Computed values

Na2ZrS3 [C2/m] / r2SCAN shifted to the HSE06 gap / RI (λ = 589 nm, ⊥ ab plane) 2.46 / refractive index n_b at 589 nm 2.64 / index of refraction along a at a wavelength of 589 nm 2.67
ClF [P2_1/c] / r2SCAN+rVV10 shifted to the HSE06 gap / refractive index along the c axis at 589 nm 1.49 / refractive index n_b at 589 nm 2.00 / n(589 nm) for E ⊥ bc 2.13
K2In2SnO6 [C2/m] / r2SCAN shifted to the HSE06 gap / RI (λ = 589 nm, ⊥ ab plane) 1.77 / refractive index n_b at 589 nm 1.86 / index of refraction along a at a wavelength of 589 nm 1.86
(NH4)2V3O8 [P4bm] / r2SCAN+U+rVV10 shifted to the HSE06 gap / ordinary refractive index at 589 nm 1.99 / refractive index along the c axis at 589 nm 1.95
ZrTeS4 [P2/m] / r2SCAN+rVV10 shifted to the HSE06 gap / index of refraction at 589 nm almost perpendicular to the ab-plane 3.24 / refractive index n at 4° from [100] (λ = 589 nm) 5.27 / refractive index n_b at 589 nm 5.25
RbCoTeO6 [P312] / r2SCAN+U shifted to the HSE06 gap / ordinary refractive index at 589 nm 2.72 / refractive index along the c axis at 589 nm 2.21
Sr3CrSn2O9 [C2/m] / r2SCAN+U shifted to the HSE06 gap / refractive index n at 31° from [100] (λ = 589 nm) 1.99 / n(589 nm) at 32° from c 2.13 / refractive index n_b at 589 nm 2.16
C5H5NO4S [P2_12_12_1] / r2SCAN+rVV10 shifted to the HSE06 gap / index of refraction along a at a wavelength of 589 nm 1.95 / refractive index n_b at 589 nm 1.60 / refractive index along the c axis at 589 nm 1.82
CsKPdS2 [Imm2] / r2SCAN+rVV10 shifted to the HSE06 gap / index of refraction along a at a wavelength of 589 nm 2.87 / refractive index n_b at 589 nm 2.42 / refractive index along the c axis at 589 nm 2.06
RbTi2Cl7 [P2_1/m] / r2SCAN+U+rVV10 shifted to the HSE06 gap / refractive index n at 30° from [100] (λ = 589 nm) 1.83 / n(589 nm) at 31° from c 1.95 / refractive index n_b at 589 nm 1.96
BaRuF6 [R-3m] / r2SCAN shifted to the HSE06 gap / ordinary refractive index at 589 nm 1.67 / refractive index along the c axis at 589 nm 1.70
Mg14CoMnO16 [P4/mmm] / r2SCAN+U shifted to the HSE06 gap / ordinary refractive index at 589 nm 1.74 / refractive index along the c axis at 589 nm 1.75